First-principles data

Task: estimate the r²SCAN+U result for TlFe(SO4)2 [C2/m].
Answer: density 4.07 g/cm³ and energy above competing phases 26 meV/atom

Task: estimate the DFT (r2SCAN) result for LiPt2Ga [I4/mmm].
Answer: magnetic moment 0.00 μB/atom

Q: What does DFT (r2SCAN) give for LiLuO2 [Pmmn] (spin polarisation off)?
A: The formation energy is -3.15 eV/atom.

Q: What does DFT (r2SCAN) give for Li5NCl2 [Immm]?
A: The density is 1.62 g/cm³, the energy above competing phases is 6 meV/atom and the cohesive energy is 3.18 eV/atom.

Q: What does r²SCANh give for α-NaFeO2-type SrHfN2 [R-3m]?
A: The formation energy is -1.60 eV/atom.

Task: estimate the DFT (r2SCAN) result for TiV2C3 [P-3m1].
Answer: formation energy -0.69 eV/atom

Q: What does r²SCAN+rVV10 give for K3Sn5Cl3F10 [Cmcm]?
A: The magnetic moment is 0.00 μB/atom.

Task: estimate the hybrid DFT (HSE06) result for Hg4SeF2 [Fmm2].
Answer: calculated least direct gap 1.77 eV